DFT results

A surface Mo atom (bonded to 10 Mo, and to C of the adsorbate; level with the adsorbate-free surface's top heavy atom; one of 4 alike) beside reacted HfCp2Me2 (split into C11H13Hf (on Mo) and CH3 (on Mo)) on clean (110) surface of molybdenum (adsorbate coverage of 0.89 per nm²) was studied in RPBE ΔSCF on r²SCAN+rVV10 geometries (remark: its lab check passed, but had no case like this; other products may be lower), where its binding energy of the Mo 3d5/2 photoemission line (zero at the Fermi level, calibrated using one measured line) equals 227.72 eV and its ΔBE(Mo 3d5/2) vs. the substrate peak equals -0.17 eV.